CuNi₇ [Fm3̄m, cubic]
functional: r²SCAN
shear modulus: 94 GPa
Young's modulus: 246 GPa

Ge₃MoO₆ [R3̄, rhombohedral]
functional: r²SCAN+U
computed least direct gap: 2.49 eV

TaNiB [Pnma]
functional: PBEsol
volume: 10.7 Å³/atom

Zn₃La₂P₄ [P3̄m1, trigonal]
functional: r²SCAN+rVV10
density: 5.05 g/cm³
energy above competing phases: 24 meV/atom
cohesive energy: 4.05 eV/atom
states at Fermi level: 0.04 per eV per atom

Ba₂AgP₂O₈ [P2₁/c, monoclinic]
functional: r²SCAN
volume: 15.8 Å³/atom

Ga₂Ni₂Cr [C2/m, monoclinic]
functional: r²SCAN
net magnetic moment: 0.02 μB/atom

K9Ti9SbTe17 [P3m1]
functional: r²SCAN
remark: the magnetic order is undecided
largest atomic moment: 0.93 μB
magnetisation: 0.08 T
size of the spin polarisation at Fermi level: 100 %
lead of parallel spins over the best other order: 0.0 meV per magnetic atom

Te₃SeO₁₂ [R3̄, rhombohedral]
functional: r²SCAN+rVV10
shear modulus: 125 GPa
Young's modulus: 282 GPa

Sb₂SiTe₄ [R3̄m, rhombohedral]
functional: rev-vdW-DF2
formation energy: -0.03 eV/atom

Bi3O2SeSCl [P4/nmm]
functional: r²SCAN+rVV10
formation energy: -1.04 eV/atom

MgBaTe₂ [Pnma, orthorhombic]
functional: diffusion Monte Carlo on cohesion (with LDA's fixed nodes)
cohesive energy by diffusion Monte Carlo: 3.62 eV per atom

Mo₄Si [P4̄m2, tetragonal]
functional: r²SCAN
volume: 14.8 Å³/atom